Calculated properties

r2SCAN+rVV10 run on film of fcc Ni(111) on rhombohedral RbNdS2(0001) (remark: this method failed a lab check: work of separation) finished: work of interfacial separation = 0.35 J m-2
r2SCAN+rVV10 run on film of cubic Ge(110) on tetragonal InGaP2(112) [zincblende (110)], coincidence cell 2 finished: work of separation (WoS) = 2.15 J m-2, smallest atom-to-atom distance between the two slabs = 2.36 angstrom, dipole-induced energy shift at the interface = 0.14 eV
r2SCAN+rVV10 run on P4/mbm Ta3B2(110) on P6/mmm NbAu2(11-20) finished: work of interfacial separation = 5.00 J m-2, shortest nearest-neighbour distance across the interface = 2.73 angstrom, Φ(Ta3B2) − Φ(NbAu2) = -0.29 eV
r2SCAN+rVV10 run on P4/mmm NbRu(111) on P-3m1 Pr2O2S(01-11) (remark: this method failed a lab check: work of separation) finished: work of interfacial separation = 1.99 J m-2
r2SCAN+rVV10 run on film of body-centered cubic Na(110) on cubic GaAs(110) (remark: this method failed a lab check: work of separation) finished: work of interfacial separation = 1.07 J m-2
r2SCAN+rVV10 run on RuAl(110) on La2SiO5(100) (remark: this method failed its lab check) finished: work of separation (WoS) = 1.08 J m-2, interfacial work of adhesion (bounded above by 2γ of the metal) = 1.08 J m-2, Young's contact angle = 127 degrees
r2SCAN+rVV10 run on film of cubic NdSe(100) on cubic SrS(100) (remark: this method failed a lab check: work of separation) finished: work of interfacial separation = 1.27 J m-2
r2SCAN+rVV10 run on film of tetragonal Sn(110) on cubic PbSe(110) (remark: this method failed a lab check: work of separation) finished: work of interfacial separation = 0.80 J m-2
r2SCAN+rVV10 run on film of zircon-type HfSiO4(100) on tetragonal AgInS2(101) finished: work of interfacial separation = 0.49 J m-2, shortest nearest-neighbour distance across the interface = 2.25 angstrom, dipole-induced potential shift at the interface = -0.34 eV
r2SCAN+rVV10 run on Co(0001) on CaMoO4(112) (remark: the interface didn't stay intact; this method failed a lab check: a work of adhesion's change between two substrates) finished: work of separation (WoS) = 1.09 J m-2, interfacial work of adhesion (bounded above by 2γ of the metal) = 1.09 J m-2, Young's contact angle = 125 degrees
r2SCAN+rVV10 run on Re(0001) on Mo2N(101) finished: work of separation (WoS) = 4.38 J m-2, interfacial work of adhesion (bounded above by 2γ of the metal) = 4.38 J m-2, Young's contact angle = 68 degrees, vertical distance across the interface = 1.03 angstrom
r2SCAN+rVV10 run on Bi(0001) on GaPO4(01−12) (remark: this method failed a lab check: a work of adhesion's change between two substrates) finished: work of separation (WoS) = 0.32 J m-2, interfacial work of adhesion (bounded above by 2γ of the metal) = 0.32 J m-2, Young's contact angle = 88 degrees
r2SCAN+rVV10 run on F-43m AlAs(110) on I-42d CdSiAs2(110) finished: work of separation (WoS) = 1.67 J m-2, smallest atom-to-atom distance between the two slabs = 2.40 angstrom, dipole-induced energy shift at the interface = 0.04 eV
r2SCAN+rVV10 run on film of orthorhombic NiGe(101) on cubic ScAl3(110) finished: work of interfacial separation = 2.70 J m-2, shortest nearest-neighbour distance across the interface = 2.33 angstrom, Φ(NiGe) − Φ(ScAl3) = 1.16 eV
r2SCAN+rVV10 run on I41/amd YSi2(103) on I4/mcm Hf2Ge(112) finished: work of interfacial separation = 2.81 J m-2, shortest nearest-neighbour distance across the interface = 2.50 angstrom, Φ(YSi2) − Φ(Hf2Ge) = 1.13 eV
r2SCAN+rVV10 run on film of cubic SrTiO3(100) on tetragonal SnO(001) finished: work of interfacial separation = 0.55 J m-2, shortest nearest-neighbour distance across the interface = 3.11 angstrom, dipole-induced potential shift at the interface = 0.86 eV
r2SCAN+rVV10 run on film of hexagonal NbAu2(11-20) on rhombohedral SnSb2Te4(0001) (remark: this method failed a lab check: work of separation) finished: work of interfacial separation = 1.27 J m-2
r2SCAN+rVV10 run on film of tetragonal Mo2B(101) on tetragonal Ba4As2O(110) (remark: this method failed a lab check: work of separation) finished: work of interfacial separation = 1.57 J m-2
r2SCAN+rVV10 run on P41212 TeO2(101) on I41/amd TbPO4(110) finished: work of interfacial separation = 0.73 J m-2, shortest nearest-neighbour distance across the interface = 2.25 angstrom, dipole-induced potential shift at the interface = -0.78 eV
r2SCAN+rVV10 run on Pnma PdGe(111) on Pm-3m YPd3(110) finished: work of interfacial separation = 3.12 J m-2, shortest nearest-neighbour distance across the interface = 2.34 angstrom, Φ(PdGe) − Φ(YPd3) = 0.23 eV
r2SCAN+rVV10 run on film of TiSi2(010) (Cmcm) on orthorhombic SrBi2Ta2O9(100) (remark: this method failed a lab check: work of separation) finished: work of interfacial separation = 2.66 J m-2
r2SCAN+rVV10 run on film of tetragonal Ba2PbO4(001) on tetragonal GeO2(100) finished: work of interfacial separation = 0.55 J m-2, shortest nearest-neighbour distance across the interface = 2.75 angstrom, dipole-induced potential shift at the interface = -1.60 eV
r2SCAN+rVV10 run on film of cubic BaNbO3(100) on CsCl-type ErMg(100) finished: work of interfacial separation = 2.56 J m-2, shortest nearest-neighbour distance across the interface = 2.22 angstrom, Φ(BaNbO3) − Φ(ErMg) = -0.43 eV
r2SCAN+rVV10 run on film of trigonal Ge2Sb2Te5(0001) on rhombohedral RbLuSe2(0001) finished: work of interfacial separation = 0.30 J m-2, shortest nearest-neighbour distance across the interface = 3.80 angstrom, dipole-induced potential shift at the interface = 2.54 eV
r2SCAN+rVV10 run on Fm-3m VN(100) on F-43m GaN(100) (remark: this method failed a lab check: work of separation) finished: work of interfacial separation = 2.75 J m-2
r2SCAN+rVV10 run on P63/mmc Hf(10-10) on Pna21 ZnGeN2(100) (remark: this method failed a lab check: work of separation) finished: work of interfacial separation = 4.28 J m-2
r2SCAN+rVV10 run on film of cubic SrMg(100) on monoclinic Ba2Bi2O5(011) (remark: this method failed a lab check: work of separation) finished: work of interfacial separation = 1.90 J m-2
r2SCAN+rVV10 run on film of t-ZrO2(001) on tetragonal Cu2ZnGeS4(001) finished: work of interfacial separation = 0.91 J m-2, shortest nearest-neighbour distance across the interface = 2.07 angstrom, dipole-induced potential shift at the interface = -0.23 eV
r2SCAN+rVV10 run on Bi(0001) on BaF2(110) (remark: this method failed a lab check: a work of adhesion's change between two substrates) finished: work of separation (WoS) = 0.20 J m-2, interfacial work of adhesion (bounded above by 2γ of the metal) = 0.20 J m-2, Young's contact angle = 112 degrees
r2SCAN+rVV10 run on film of TiSi2(001) (Fddd) on cubic Cs2PbCl6(111) (remark: this method failed a lab check: work of separation) finished: work of interfacial separation = 1.77 J m-2
r2SCAN+rVV10 run on Pmmn CuTe(001) on Pm-3m BaNbO3(100) finished: work of interfacial separation = 1.27 J m-2, shortest nearest-neighbour distance across the interface = 3.15 angstrom, Φ(CuTe) − Φ(BaNbO3) = 2.67 eV
r2SCAN+rVV10 run on film of orthorhombic CoAsS(010) on rosiaite-type PbSb2O6(10-12) finished: work of interfacial separation = 0.72 J m-2, shortest nearest-neighbour distance across the interface = 2.08 angstrom, dipole-induced potential shift at the interface = -0.32 eV